Simulation summary

## InGaZnO4 [No. 160], -1% strain applied along the [0001] axis
r2SCAN meta-GGA results
lattice parameter along the a axis: 3.321 Å
c-axis length: 25.51 Å
density ρ: 6.418 g cm⁻³
mean nearest-neighbour distance: 1.977 Å
smallest first-neighbour distance of gallium: 1.918 Å
longest center-to-vertex distance in the Ga coordination polyhedron: 1.956 Å
experiment: InGaZnO4 (amorphous): density 5.9 g/cm³ (film, X-ray reflectivity)

## RuNi2Cu [No. 187], (11-20) in-plane biaxial strain of +1%
r2SCAN meta-GGA results
lattice parameter along the a axis: 2.589 Å
c-axis length: 8.189 Å
density ρ: 9.936 g cm⁻³
mean nearest-neighbour distance: 2.526 Å
smallest first-neighbour distance of ruthenium: 2.533 Å
longest center-to-vertex distance in the Ru coordination polyhedron: 2.589 Å

## Al3P2As [No. 119], (001) in-plane biaxial strain of +1.5%
r2SCAN meta-GGA results
lattice parameter along the a axis: 3.976 Å
c-axis length: 16.37 Å
density ρ: 2.796 g cm⁻³
mean nearest-neighbour distance: 2.402 Å
smallest first-neighbour distance of aluminum: 2.392 Å
longest center-to-vertex distance in the Al coordination polyhedron: 2.448 Å

## Rb2VF4 [No. 139], (001) in-plane biaxial strain of -0.5%
HSE06 hybrid DFT results
lattice parameter along the a axis: 4.168 Å
c-axis length: 13.99 Å
density ρ: 4.071 g cm⁻³
mean nearest-neighbour distance: 2.304 Å
smallest first-neighbour distance of vanadium: 2.084 Å
longest center-to-vertex distance in the V coordination polyhedron: 2.094 Å

## Mg7S2Se3Te2 [R3m], -1% biaxial strain in the (0001) plane
DFT (PBEsol) results
lattice parameter along the a axis: 4.189 Å
c-axis length: 73.57 Å
density ρ: 3.236 g cm⁻³
mean nearest-neighbour distance: 2.544 Å
smallest first-neighbour distance of magnesium: 2.442 Å
longest center-to-vertex distance in the Mg coordination polyhedron: 2.774 Å

## GaAl3N3As [No. 156]
r2SCAN meta-GGA results
lattice parameter along the a axis: 3.311 Å
density ρ: 4.222 g cm⁻³
mean nearest-neighbour distance: 1.973 Å
smallest first-neighbour distance of nitrogen: 1.891 Å
longest center-to-vertex distance in the N coordination polyhedron: 2.001 Å

## ecandrewsite (ZnTiO3), +0.75% strain applied along the [0001] axis
r2SCAN meta-GGA results
lattice parameter along the a axis: 5.063 Å
c-axis length: 13.98 Å
density ρ: 5.177 g cm⁻³
mean nearest-neighbour distance: 1.901 Å
smallest first-neighbour distance of titanium: 1.870 Å
longest center-to-vertex distance in the Ti coordination polyhedron: 2.090 Å
experiment: unstrained ZnTiO3 (R-3): density 5.12 g/cm³ (298 K); unstrained ZnTiO3 (ilmenite, R-3): a = 5.08, c = 13.933 Å

## FeGe2 [I4/mcm], +1.6% biaxial strain in the (110) plane
r2SCAN meta-GGA results
lattice parameter along the a axis: 5.961 Å
c-axis length: 4.988 Å
density ρ: 7.539 g cm⁻³
mean nearest-neighbour distance: 2.550 Å
smallest first-neighbour distance of iron: 2.494 Å
longest center-to-vertex distance in the Fe coordination polyhedron: 2.590 Å
experiment: unstrained FeGe2 (tetragonal, I4/mcm): a = 5.9, c = 4.94 Å, density 7.7 g/cm³